DFT results

crystal, space group, case, functional, remark, phononic part of the thermal conductivity [W/m·K], lattice thermal conductivity κ_pure of isotopically pure material [W/m·K], lattice thermal conductivity at a grain size of 100 nm [W/m·K], phononic thermal diffusivity [mm²/s], C_V per unit volume [MJ/(m³ K)], heat-capacity-weighted anharmonic phonon linewidth as a percentage of frequency
Mn2Se3S, Pm, at 300 K, r2SCAN+rVV10, "metallic, and in good metals electrons carry most of the heat; the lattice part leaves out scattering by electrons, so may be too high", 15, 16, 9.5, 8.1, 1.90, 0.51
wurtz-stannite AgCd2GaSe4, Pmn21, at 300 K, r2SCAN+rVV10, -, 1.2, 1.2, 0.80, 0.81, 1.50, 3.9
lanthanum dititanate (La2Ti2O7), C2/m, at 300 K, r2SCAN, -, 3.8, 3.8, 3.0, 1.9, 1.97, 3.0
Ca2Sn3O8, C2/m, at 300 K, r2SCAN, -, 11, 11, 5.9, 4.6, 2.31, 1.3